Simulation summary

At the rev-vdW-DF2 level, the band of the N-C stretch of CH2 bonded to C and N (mixed with the C-C stretch of CH3 bonded to C; the 3rd highest in wavenumber of 4 such; 2 modes per cell) at the reacting site after the step Hf(NEtMe)4 → Hf(NEtMe)3* + NEtMe* on clean β-Si$_3$N$_4$(0001) surface (cell covering 1.5 square nanometres) (remark: not checked against measurements; the product may have lower forms) shows an infrared intensity (per cell, field normal to the surface) of 51 km/mol.
At the r²SCAN+rVV10 level, the band of the bend of OH bonded to two Hf (the highest in wavenumber of 4 such; 2 modes per cell) at the reacting site after the step O-H* + O-HfCl3* → (O)2HfCl2* + HCl (earlier: HfCl4 binds at O-H and loses Cl as HCl; one surface proton had also moved) on hydroxylated m-HfO$_2$(001) with 7.6 bridging OH/nm² (cell covering 1.1 square nanometres) (remark: not checked against measurements; the product may have lower forms) shows an infrared intensity (per cell, field normal to the surface) of 0.3 km/mol.
At the rev-vdW-DF2 level, the band of the symmetric Ru-C stretch of CH bonded to two C and Ru (one mode per cell) at the reacting site after the step RuCp2 → Ru(C5H5)* + C5H5* on Ir(111) (clean) (cell covering 1.0 square nanometres) (remark: not checked against measurements; the product may have lower forms) shows an infrared intensity (per cell, field normal to the surface) of 1.1 km/mol.
At the DFT-PBEsol level, the band of the rock of NH2 bonded to two Mo (mixed with the twist of NH2 bonded to two Mo; the lower in wavenumber of 2 such; one mode per cell) at the reacting site after the step NH3 → NH2* + H* (NH3 dissociates at a bond to H) on Mo(110), with half a layer of O in threefold hollows (2×1) (1.1 nm² cell) (remark: not checked against measurements; the product may have lower forms) shows an infrared intensity (per cell, field normal to the surface) of 0.1 km/mol.